Simulation summary

## Ta2N in P-31m, interstitial Cu
optB86b-vdW on r2SCAN geometries results
remark: not checked against measurements
heat of solution of Cu from bulk copper: 4.21 eV

## amorphous SiBCN (hydrogen content 8 at.%, cell composition Si28B24N54C8H10), one Ne atom, at the minimum-energy site of one simulation cell, centre 2.57 Å from the closest atom of the guest-free glass, closest contact Ne···H = 2.58 Å
PBE0-D3(BJ) on r2SCAN+rVV10 geometries results
remark: not checked against measurements; the glass is a bond-switching model
E_sol (vs. free gas, < 0 if bound): -0.08 eV

## amorphous SiCN:H dielectric whose H atomic fraction is 21% (represented by Si46N32C26H28), one NH3 molecule, lowest-energy interstitial site of one cell, centre 1.57 Å from the nearest pristine host atom, shortest nonbonded contact H···H 1.62 Å
rev-vdW-DF2 on r2SCAN+rVV10 geometries results
remark: not checked against measurements; the glass is a bond-switching model; bonds of the glass change; for the intact gas, which may also react with the glass
E_sol (vs. free gas, < 0 if bound): -0.27 eV

## WN in Pm-3m, Si on W's site
RPBE on r2SCAN geometries results
remark: not checked against measurements
heat of solution of silicon (references: bulk Si and bulk W): 2.40 eV